La2O2Se (P-3m1), V_Se
functional: r²SCAN with HSE06 band edges
unpaired-spin count for q = +2: 0.00
unpaired-spin count for q = +1: 1
unpaired-spin count for q = 0: 0.00

corundum-type Ga2O3, Al_Ga
functional: r²SCAN with HSE06 band edges
unpaired-spin count for q = +1: 1
unpaired-spin count for q = 0: 0.00

Ag2ZnSiSe4 (I-4), Li_Zn
functional: r²SCAN with HSE06 band edges
unpaired-spin count for q = 0: 1
unpaired-spin count for q = -1: 0.00

CdC4N2H4Cl2 (C2/m), Se_Cl
functional: r²SCAN+rVV10 with HSE06 band edges
unpaired-spin count for q = +1: 0.00
unpaired-spin count for q = 0: 1
unpaired-spin count for q = -1: 0.00

IrF3 (R-3c), V_F
functional: r²SCAN with HSE06 band edges
remark: further charges may be stable
unpaired-spin count for q = 0: 1
unpaired-spin count for q = -1: 0.00

RbI3 (Pnma), H_i
functional: r²SCAN+rVV10 with HSE06 band edges
unpaired-spin count for q = +1: 0.00
unpaired-spin count for q = 0: 1
unpaired-spin count for q = -1: 0.00

BaBi2O6 (P-31m), V_O
functional: r²SCAN with HSE06 band edges
unpaired-spin count for q = +2: 0.00
unpaired-spin count for q = +1: 1
unpaired-spin count for q = 0: 0.00
unpaired-spin count for q = -1: 1

Cu2HgSiSe2S2 (Fmm2), Eu on Hg's site
functional: r²SCAN with HSE06 band edges
remark: further charges may be stable
unpaired-spin count for q = 0: 7

ZnBeSe2 (I-42d), interstitial Se
functional: r²SCAN with HSE06 band edges
unpaired-spin count for q = +2: 0.00
unpaired-spin count for q = +1: 1
unpaired-spin count for q = 0: 0.00
unpaired-spin count for q = -2: 0.00

K4B10O15(OH)4 (C2/c), interstitial K
functional: r²SCAN with HSE06 band edges
unpaired-spin count for q = +1: 0.00
unpaired-spin count for q = 0: 1

CdAlAsSe (R3m), V_Al
functional: r²SCAN+rVV10 with HSE06 band edges
remark: further charges may be stable
unpaired-spin count for q = +1: 0.00
unpaired-spin count for q = 0: 1
unpaired-spin count for q = -2: 1
unpaired-spin count for q = -3: 0.00

Zr2Pt2GaSb (I-42d), O_Sb
functional: r²SCAN with HSE06 band edges
remark: further charges may be stable
unpaired-spin count for q = 0: 1
unpaired-spin count for q = -1: 0.00
unpaired-spin count for q = -2: 1
unpaired-spin count for q = -3: 0.00

Sr2LaGaO5 (Fmmm), V_Sr, Wyck. 8f, x/a = 0.25, y/b = 0.25, z/c = 0.25
functional: r²SCAN with HSE06 band edges
remark: further charges may be stable
unpaired-spin count for q = +2: 0.00
unpaired-spin count for q = -1: 1
unpaired-spin count for q = -2: 0.00

monazite-type BiPO4, Mg_Bi
functional: r²SCAN with HSE06 band edges
remark: further charges may be stable
unpaired-spin count for q = 0: 1
unpaired-spin count for q = -1: 0.00

baddeleyite-type NbON, S_N
functional: r²SCAN with HSE06 band edges
remark: further charges may be stable
unpaired-spin count for q = +1: 0.00
unpaired-spin count for q = 0: 1

Ag3NbSe2S2 (Cmm2), N_Se
functional: r²SCAN+rVV10 with HSE06 band edges
remark: further charges may be stable
unpaired-spin count for q = 0: 1
unpaired-spin count for q = -1: 0.00